Calculated properties

crystal & case & theory & remark & result \\
\hline
a-In–Ga–Zn–O with cation ratio In:Ga:Zn = 1:3:6 & Zn atom (bonded to 4 O; 3.72 Å from the defect) at interstitial H (charge -1; as a hydroxyl; nearest metals Zn at 2.3 Å, Zn at 2.5 Å, Ga at 2.6 Å, Ga at 2.6 Å and Zn at 2.7 Å) & DFT (r2SCAN) & such values missed their lab check; a learned potential made the glass; it may ionize in a larger cell; metals trap two of the electrons, and in HSE06 such forms are almost never as stable as charge +1 & C_Q (e²qQ/h) of ⁶⁷Zn 18.2 MHz; asymmetry η$_{Q}$ of the quadrupole coupling tensor 0.62 \\
amorphous InGaZnO$_{4}$ quenched at 3 K/ps & Zn atom (bonded to 4 O at 1.89 to 2.11 Å), quenched, defect-free, sample ID 6 & r²SCAN with semicore states & such values missed their lab check; a learned potential made the glass; the sign means little, as η is near 1 & C_Q (e²qQ/h) of ⁶⁷Zn -28.3 MHz \\
amorphous Ga-Zn-O with Ga:Zn = 1:5 & Zn atom (neighbours O at 1.93, 1.95 and 1.97 Å; H at 1.69 Å; nearest metal Zn at 2.63 Å; 1.69 Å from the defect) at interstitial H (charge -1; as H on metal; nearest metals Zn at 1.7 Å, Zn at 2.0 Å, Zn at 2.4 Å, Zn at 2.5 Å and Zn at 2.9 Å) & HSE06 on r²SCAN geometries & such values missed their lab check; a learned potential made the glass; usually not the lowest form at this charge & C_Q (e²qQ/h) of ⁶⁷Zn -6.0 MHz; asymmetry η$_{Q}$ of the quadrupole coupling tensor 0.70 \\
amorphous Ga-Zn-O with Ga:Zn = 1:1 & Zn atom (bonded to 3 O; to 4 O without the defect; 1.69 Å from the defect) at an O vacancy with one H 2.4 Å away (charge -1; as H on metal; the missing O was bonded to 1 Ga and 2 Zn; the metals nearest to the vacant site are Ga at 1.4 Å, Zn at 1.6 Å, Zn at 1.7 Å, Ga at 3.3 Å and Ga at 3.4 Å) & HSE06 on r²SCAN geometries & such values missed their lab check; a learned potential made the glass; metals trap two of the electrons & C_Q (e²qQ/h) of ⁶⁷Zn -19.0 MHz \\
amorphous In-Zn-O with In:Zn = 1:1 & Zn atom (bonded to 3 O; to 4 O without the defect; 2.25 Å from the defect) at an O vacancy holding one H (charge -1; as H on metal; the missing O was bonded to 1 In and 3 Zn; nearest metals Zn at 2.2 Å, Zn at 2.2 Å, Zn at 2.2 Å, In at 2.3 Å and Zn at 2.7 Å) & DFT (r2SCAN) & such values missed their lab check; a learned potential made the glass; it may ionize in a larger cell; metals trap two of the electrons, and in HSE06 such forms are almost never as stable as charge +1 & C_Q (e²qQ/h) of ⁶⁷Zn 21.7 MHz; asymmetry η$_{Q}$ of the quadrupole coupling tensor 0.61 \\
amorphous In-Zn-O with In:Zn = 1:2 & Zn atom (bonded to 4 O at 1.90 to 2.02 Å), quenched, defect-free, sample ID 6 & LAK on r²SCAN geometries & such values missed their lab check; a learned potential made the glass & C_Q (e²qQ/h) of ⁶⁷Zn 21.9 MHz \\
amorphous Ga-Zn-O with Ga:Zn = 1:2 & Zn atom (bonded to 5 O; 3.25 Å from the defect) at interstitial H (charge -1; as a hydroxyl; nearest metals Zn at 2.4 Å, Zn at 2.4 Å, Ga at 2.5 Å, Zn at 2.9 Å and Zn at 3.1 Å) & LAK on r²SCAN geometries & such values missed their lab check; a learned potential made the glass; metals trap two of the electrons, and in HSE06 such forms are almost never as stable as charge +1; includes a lasting rearrangement of the glass & C_Q (e²qQ/h) of ⁶⁷Zn -11.5 MHz \\
amorphous In-Zn-O with In:Zn = 1:5 & Zn atom (bonded to 3 O; 3.90 Å from the defect) at interstitial H (charge +1; as a hydroxyl; nearest metals Zn at 2.2 Å, Zn at 2.4 Å, Zn at 2.4 Å, Zn at 2.7 Å and In at 2.7 Å) & HSE06 on r²SCAN geometries & such values missed their lab check; a learned potential made the glass; includes a lasting rearrangement of the glass & C_Q (e²qQ/h) of ⁶⁷Zn 52.1 MHz \\